ordered Mg0.75Zn0.25O [#44], (100) surface, thickness t = 3.5 Å by DFT-PBEsol -> electron affinity (EA) 2.86 eV
hexalithium uranate [#166], (10-11) surface, thickness t = 10.3 Å by DFT-PBEsol -> electron affinity (EA) 2.53 eV
YGaN2 [P3m1], (11-20) surface, 3.5 Å film by hybrid DFT (HSE06) -> electron affinity (EA) 1.64 eV
sodium hexachlorozirconate [#148], isolated sheet, 1L by r2SCAN+D3(BJ) -> electron affinity (EA) 4.26 eV
MgNaSb [#129], (001) surface, thickness t = 7.6 Å by DFT (r2SCAN) -> electron affinity (EA) 1.50 eV
zirconium tetrafluoride [#68], isolated sheet, 3L by r2SCAN+D3(BJ) -> electron affinity (EA) 4.08 eV
Li2SnO3 [Cmc21], (100) surface, 5.0 Å film by r2SCAN+rVV10 -> electron affinity (EA) 3.52 eV
ordered GaSe0.5S0.5, Sb substitutional on Se (Sb_Se) in a sheet, on 1 of 8 sublattice sites by r2SCAN+D4 (remark: doubtful) -> electron affinity (EA) 5.41 eV